DFT results

ωB97X-D3(BJ) run on gaseous OsI3⁻, quintet, anion of: osmium triiodide finished: centre-to-ligand Os–I distance = 2.605 Å, θ_I-Os-I = 120 deg